First-principles data

crystal  case  theory  remark  result
amorphous multicomponent oxide with In, Ga and Zn cations in a mole ratio of 3:1:2  O atom (bonded to 2 In, 1 Ga and 1 Zn; 3.38 Å from the defect) at interstitial H (charge -1; as H on metal; nearest metals Ga at 1.8 Å, In at 1.8 Å, Zn at 2.9 Å, In at 3.0 Å and In at 3.3 Å)  r2SCAN meta-GGA  not checked against measurements; a learned potential made the glass; usually not the lowest form at this charge; without the cell's charged background, about 0.2 eV higher per unit of positive charge; with the core hole its sign may differ  initial-state oxygen 1s core-electron binding energy minus its mean value in the film without defects 0.17 eV; O 1s binding energy shift without final-state effects, relative to the same atom in the absence of the defect -0.29 eV
gas-phase reaction Al(N(CH3)2)2(EtCp) → AlH(N(CH3)2)(EtCp) + CH3NCH2  -  PBE0-D3(BJ)  -  abs(ν_imag) at the TS 467 cm-1; stretched C-H bond length in the TS geometry (bond breaking) 1.853 Å; stretched Al-N bond length in the TS geometry (bond breaking) 1.989 Å; Al–H distance in the transition state, forming bond 1.704 Å
the gas-phase dissociation Al(NEtMe)2 → Al(NEtMe) + NEtMe  -  ωB97M-V//ωB97X-D3(BJ)  not checked against measurements  dissociation energy at 0 K 1.79 eV
the reaction Ru(EtCp)(dmpd)* → Ru(CH3C(CH)CHC(CH2)CH3)(EtCp)* + H* on Ru(0001) precovered with 3.8 NH per nm²  1.59 nm² cell, dmpd: 2,4-dimethylpentadienyl  harmonic transition-state theory on rev-vdW-DF2  this method missed its lab check on clean surfaces' barriers; may be too fast, as any rise to the separated fragments isn't counted  log10(kf/s⁻¹) at 200 °C 7.8; log10(kf/s⁻¹) at 300 °C 8.7; log10(kf/s⁻¹) at 400 °C 9.3
baddeleyite-type hafnium oxide  N substitutional on O next to a N substitutional on O, charge +2, spin 1, on the O site with 3 Hf at a mean 2.08 Å and the O site with 3 Hf at a mean 2.08 Å, about C1 symmetry, nucleus: O with 4 Hf at 2.15 to 2.25 Å, 2.84 Å from the atom with the most spin  r²SCAN on HSE06 geometries  in a test radical the isotropic part was over 25% off the all-electron value  ¹⁷O hyperfine coupling (Axx + Ayy + Azz)/3 -3.02 MHz; anisotropic ¹⁷O hyperfine coupling constant b (A∥ = a + 2b) -1.92 MHz
the gas-phase reaction HfBr4 + H2S → HfBr3(SH) + HBr  -  transition-state theory on ωB97M-V//PBE0-D3(BJ)  not checked against measurements; the barrier from the reactants' complex may be much higher  common logarithm of the pseudo-unimolecular rate constant in s⁻¹ at 200 °C with the co-reactant at 100 Pa -4.7; common logarithm of the pseudo-unimolecular rate constant in s⁻¹ at 300 °C with the co-reactant at 100 Pa -3.3; common logarithm of the pseudo-unimolecular rate constant in s⁻¹ at 400 °C with the co-reactant at 100 Pa -2.3
a-In-Ga-O (cation ratio In:Ga = 1:5)  Ga atom (with a share of the trapped electrons; neighbours O at 1.92, 1.95 and 2.20 Å; nearest metal Ga at 2.81 Å; 1.52 Å from the defect) at an O vacancy holding one H (charge -1; as H on metal; the missing O was bonded to 1 In and 3 Ga; nearest metals Ga at 1.5 Å, Ga at 2.1 Å, Ga at 2.1 Å, In at 2.3 Å and In at 3.5 Å)  r2SCAN meta-GGA  such values missed their lab check; a learned potential made the glass; metals trap two of the electrons, and in HSE06 such forms are almost never as stable as charge +1; the sign means little, as η is near 1  ⁷¹Ga quadrupolar coupling constant C_Q -20.1 MHz; quadrupolar asymmetry 0.97
reaction Al(CH3CH(CH2)CH3)I* → Al(CH3CH(CH2)CH3)* + I* on Al-terminated θ-CuAl2(001)  -  RPBE//rev-vdW-DF2  this method puts whole depositions too far uphill  reaction energy relative to isolated adsorbed species, without coadsorbate interactions 0.16 eV